Calculated properties

| Compound | Method | Ta-N distance in the transition state (breaking bond) [Å] | Magnitude of the transition state's imaginary frequency (rigid slab) [cm-1] | Net Bader charge on the adsorbate in the transition state [e] | Zero-point correction to the forward barrier [eV] |
|---|---|---|---|---|---|
| the reaction Ta(NH3)Br4* → TaBr4* + NH3* on N-terminated ε-TaN(10-11) | rev-vdW-DF2 | 2.89 | 534 | -0.51 | -0.08 |